Computed values

CoPd2Fe in P4/mmm was studied in PET-OMat-S (machine-learned potential), where its minimum optical phonon frequency ω_min at the Γ point (imaginary modes negative) equals 117.3 cm^-1.
La2PbHfO6 in R-3 was studied in r²SCAN+rVV10, where its minimum optical phonon frequency ω_min at the Γ point (imaginary modes negative) equals 71.83 cm^-1.
An isolated sheet of ordered Hf0.5Zr0.5SnSe4 (in-plane uniaxial ε = +2.4%, ⊥ shortest lattice translation, other dimensions kept constant) was studied in PBEsol, where its minimum optical phonon frequency ω_min at the Γ point (imaginary modes negative) equals 20.51 cm^-1.
Within r²SCAN+rVV10, 1T-HfS2 in P-3m1 is found to have a minimum optical phonon frequency ω_min at the Γ point (imaginary modes negative) of 158.0 cm^-1.
CsGaF4 in I-4m2 was studied in PBEsol, where its minimum optical phonon frequency ω_min at the Γ point (imaginary modes negative) equals -66.17 cm^-1.
An isolated sheet of ordered InTe0.5Se0.5 (in-plane ε_xx = ε_yy = +2%) was studied in PW91, where its minimum optical phonon frequency ω_min at the Γ point (imaginary modes negative) equals 30.51 cm^-1.
Within PBE, ordered In0.5Al0.5P0.5As0.5 in P3m1 ((0001) biaxial strain, ε_∥ = -2.4%, ε_⊥ = 0) is found to have a minimum optical phonon frequency ω_min at the Γ point (imaginary modes negative) of 60.07 cm^-1.
Ga4AlBN6 in P3m1 was studied in PET-OMat-S (machine-learned potential), where its minimum optical phonon frequency ω_min at the Γ point (imaginary modes negative) equals 76.04 cm^-1.
In3Ga2AlP6 in C222 was studied in PBEsol, where its minimum optical phonon frequency ω_min at the Γ point (imaginary modes negative) equals 72.58 cm^-1.
Within PET-MAD-S 1.6 (machine-learned potential), WC-type NbN in P-6m2 (uniaxial [1-100] strain of +1%) is found to have a minimum optical phonon frequency ω_min at the Γ point (imaginary modes negative) of 498.9 cm^-1.
Within PBE, CdZn2Te3 in I-4m2 (+3% shear strain between [001] and [110]) is found to have a minimum optical phonon frequency ω_min at the Γ point (imaginary modes negative) of 40.03 cm^-1.
Within MACE-MPA-0 (machine-learned potential), FePtPd6 in P4/mmm is found to have a minimum optical phonon frequency ω_min at the Γ point (imaginary modes negative) of 95.21 cm^-1.